DFT results

When cubic AgBr6Fr2Lu (space group Fm-3m, cubic) (under uniaxial strain of -1.5% in the [110] direction) is calculated with r2SCAN+D3(BJ)-ATM, the static relative permittivity is 8.5.
When rhombohedral Mg3O7Zn4 (space group R3m, rhombohedral) (ε_biax = +3% in the (0001) plane) is calculated with PBEsol (remark: doubtful), the static relative permittivity is 8.9.
When monoclinic H4La4S2SeTe (space group C2/m, monoclinic) (ε_biax = +1.5% in the (010) plane) is calculated with PBEsol, the static relative permittivity is 15.6.
We ran PBEsol on trigonal CdMgS3Zn (space group P3m1, trigonal) and found that its static relative permittivity is 8.5.
We ran PBEsol on rhombohedral BaCaSe2 (space group R-3m, rhombohedral) and found that its static relative permittivity is 13.1.
When monoclinic Ba3Si16Sr5 (space group Pm, monoclinic) is calculated with PBEsol (remark: doubtful), the static relative permittivity is 22.5.
We ran PBEsol on rhombohedral AsCdScSe (space group R3m, rhombohedral) (remark: doubtful: it relaxed to a cell whose proportions differ from the given one's by over 8%) and found that its static relative permittivity is 12.5.
When monoclinic PbSe3TeZn3 (space group Pm, monoclinic) is calculated with PBEsol, the static relative permittivity is 13.6.
We ran r2SCAN on 2H-CuO2Sc (under uniaxial strain of -2% in the [0001] direction) and found that its static relative permittivity is 12.4.
We ran r2SCAN on scheelite calcium tungsten oxide (under uniaxial strain of -2% in the [001] direction) and found that its static relative permittivity is 10.5. Experimentally, unstrained CaWO4 (I41/a) has a static permittivity of 10 (ceramic, microwave frequency, sintered 1150 C).
When rhombohedral AuIrS2 (space group R-3m, rhombohedral) is calculated with PBEsol, the static relative permittivity is 12.9.
When triclinic As2BeGe2P2Zn (space group P1, triclinic) is calculated with PBEsol (remark: doubtful), the static relative permittivity is 14.3.
When monoclinic AlInMgS2Se2 (space group C2, monoclinic) is calculated with r2SCAN, the static relative permittivity is 7.9.
We ran PBEsol on cubic SeTe3Zn4 (space group P-43m, cubic) (remark: doubtful) and found that its static relative permittivity is 11.4.
We ran PBEsol on cubic Hf3O8Si (space group P-43m, cubic) and found that its static relative permittivity is 19.2.
We ran PBEsol on Ba6S5Te (space group C2/m) and found that its static relative permittivity is 15.8.
When Cs2BaCaZnSe4 (space group Cm) (+1% biaxial strain in the (010) plane) is calculated with PBEsol, the static relative permittivity is 12.0.
When cubic HgMg3S4 (space group P-43m, cubic) (ε_biax = +2% in the (110) plane) is calculated with PBEsol+D4, the static relative permittivity is 8.8.
When cubic Cl3Mg3P (space group Pm-3m, cubic) is calculated with PBEsol, the static relative permittivity is 14.4.
We ran r2SCAN on orthorhombic CN4Si2 (space group Aea2, orthorhombic) (ε_biax = +0.5% in the (001) plane) and found that its static relative permittivity is 6.3.
We ran r2SCAN on tetragonal Cd2SeTe (space group I-42d, tetragonal) (remark: doubtful) and found that its static relative permittivity is 10.6.
We ran r2SCAN on rhombohedral barium hexafluoroplumbate(IV) (space group R-3, rhombohedral) (sheared by +6.75% between the [1-100] and [0001] axes) and found that its static relative permittivity is 9.9.
We ran r2SCAN on monoclinic CsGa2RbS4 (space group C2, monoclinic) and found that its static relative permittivity is 8.7.
We ran PBEsol on orthorhombic barium monoaluminate (space group Ama2, orthorhombic) and found that its static relative permittivity is 10.8.